When the gas-phase reaction TaCl4(acac) → TaCl4 + acac (acac: acetylacetonato) is calculated with PBE0-D3(BJ) (remark: not checked against measurements), the BDE at 298 K is 402.2 kJ mol⁻¹ and the molar reaction entropy Δ_rS_m at 298 K and 1 bar is 222 J/(mol K).